Computed values

rVV10 run on (110) CaMgAu2 surface (P4/mmm), d_slab = 12.1 Å (remark: doubtful: it includes the strain energy of another functional's geometry) finished: surface energy γ = 0.81 J m⁻²
r²SCAN run on (110) BaSn2Te3 surface (Pmc2_1), d_slab = 12.3 Å finished: surface energy γ = 0.34 J m⁻²
HISS run on Mg2V2O7 (magnesium pyrovanadate) (C2/m), (110) surface plane, d_slab = 10.1 Å (remark: doubtful: it includes the strain energy of another functional's geometry) finished: surface energy γ = 0.55 J m⁻²
HSE06 run on (11-20) AgAuAl2O4 surface (P-6m2), d_slab = 7.2 Å finished: surface energy γ = 1.20 J m⁻²
LDA run on (100) TaFeSi surface (Pnma), d_slab = 12.2 Å (remark: doubtful: it includes the strain energy of another functional's geometry) finished: surface energy γ = 3.89 J m⁻²
MACE-MPA-0 (machine-learned potential) run on (001) Nb2Ru surface (I4/mmm), d_slab = 14.4 Å finished: surface energy γ = 2.38 J m⁻²
r2SCAN+SOC run on RuRh3 (P63/mmc), (0001) surface, 4.3 Å film finished: surface energy γ = 2.32 J m⁻²
MACE-MPA-0 (machine-learned potential) run on BaYPt2P2 (P-3m1), (11-20) surface, 6.2 Å film finished: surface energy γ = 1.02 J m⁻²
PBEsol run on (110) ScNiSn surface (F-43m), d_slab = 10.8 Å finished: surface energy γ = 1.42 J m⁻²
MS-B86bl run on (10-10) C14 Mg2Lu surface (P6_3/mmc), d_slab = 15.4 Å (remark: doubtful: it includes the strain energy of another functional's geometry) finished: surface energy γ = 0.92 J m⁻²
PBEsol run on (11-20) CaYPt4In2 surface (P-6m2), d_slab = 11.3 Å finished: surface energy γ = 1.23 J m⁻²
PET-MAD-S 1.6 (machine-learned potential) run on (10-10) BaMg2 surface (P6_3/mmc), d_slab = 5.7 Å finished: surface energy γ = 0.47 J m⁻²
TM run on (001) Ca2PN3 surface (Cmce), d_slab = 11.2 Å (remark: doubtful: it includes the strain energy of another functional's geometry) finished: surface energy γ = 1.35 J m⁻²
SOGGA run on (001) Zr8Bi surface (I4/mmm), d_slab = 6.3 Å (remark: doubtful: it includes the strain energy of another functional's geometry) finished: surface energy γ = 1.66 J m⁻²
HSE06 run on BaSrCdAs2 (Cmc21), (100) surface, 9.0 Å film finished: surface energy γ = 0.80 J m⁻²
r²SCAN run on (100) Pt4In surface (I4/m), d_slab = 9.4 Å finished: surface energy γ = 1.65 J m⁻²
LDA run on (110) TaMoNiAl surface (F-43m), d_slab = 10.8 Å (remark: doubtful: it includes the strain energy of another functional's geometry) finished: surface energy γ = 2.41 J m⁻²
PET-MAD-S 1.6 (machine-learned potential) run on (010) Ra2AuO3 surface (Immm), d_slab = 8.9 Å finished: surface energy γ = 0.50 J m⁻²
LDA run on (10-10) Mo2PtC surface (P-3m1), d_slab = 7.5 Å (remark: doubtful: it includes the strain energy of another functional's geometry) finished: surface energy γ = 2.49 J m⁻²
PBEsol run on (11-20) K2PdNiH6 surface (P-3m1), d_slab = 5.6 Å finished: surface energy γ = 0.31 J m⁻²
PET-OMat-S (machine-learned potential) run on (100) YGe3 surface (Cmcm), d_slab = 8.0 Å finished: surface energy γ = 1.00 J m⁻²
PBEsol run on (11-20) Mg4Pd3Au surface (R-3m), d_slab = 11.2 Å finished: surface energy γ = 1.16 J m⁻²
PET-OMat-S (machine-learned potential) run on SrWO4 (P2/c), (010) surface, 5.8 Å film finished: surface energy γ = 0.50 J m⁻²
LDA run on (010) RbKSe5 surface (Cm), d_slab = 8.4 Å (remark: doubtful: it includes the strain energy of another functional's geometry) finished: surface energy γ = 0.28 J m⁻²